Simulation summary

DFT-r2SCAN run on scandium nickel antimonide (Sc₂Ni₂Sb) (space group P4/mbm) finished: formation energy = -0.63 eV/atom
r2SCAN+rVV10 run on Ta₂TeS₄ (space group P3̄m1) finished: formation energy = -0.95 eV/atom
r2SCAN+rVV10 run on PbBi4Te7 (space group P-3m1) finished: formation energy = -0.31 eV/atom [measured: formation enthalpy = -253 kJ/mol (298 K)]
DFT-r2SCAN run on intermetallic NaRh₆Zn₄Sn (space group I4/mmm) finished: formation energy = -0.35 eV/atom